Simulation summary

## NaCuBrI (space group #156)
GW (G0W0 from PBEsol) results
calculated band gap E_g: 2.54 eV

## Pb5SnSe6 (space group #123)
HISS results
calculated band gap E_g: 0.42 eV

## Sn2MoWO8 (space group #44), superlattice with a 1 + 1 repeat
HSE06 results
calculated band gap E_g: 0.82 eV

## Cu2CrSbTe4 (space group R-3m), 1 + 1 superlattice
HSE06 results
calculated band gap E_g: 0.54 eV

## SnGeO4 (space group #119), superlattice with a 1 + 1 repeat
WC results
calculated band gap E_g: 1.24 eV

## MgLa2N2 (space group I4/mmm)
rMGGAC results
calculated band gap E_g: 0.00 eV

## EuCuSeF (space group #129)
r2SCAN results
calculated band gap E_g: 0.30 eV

## VPd2 (space group Immm)
HSE06 results
calculated band gap E_g: 0.00 eV

## Hf6MnInBi (space group P-6)
PBEsol results
calculated band gap E_g: 0.00 eV

## Hf3Zr3MnInBi (space group #174), superlattice with a 1 + 1 repeat
LDA results
calculated band gap E_g: 0.00 eV

## TiCoNiAl2 (space group #6), superlattice with a 1 + 1 repeat
PBEsol results
calculated band gap E_g: 0.00 eV

## Lu4Sb2BiAs (space group #166), superlattice with a 1 + 1 repeat
SOGGA11 results
calculated band gap E_g: 0.00 eV